Calculated properties

With rev-vdW-DF2, we obtain for the CCO/Ir(100) adsorption system a shortest C–Ir bond length between adsorbate and surface of 2.19 Å, an adsorbate C–C bond length of 1.35 Å and a carbon–oxygen bond length in the adsorbate of 1.16 Å.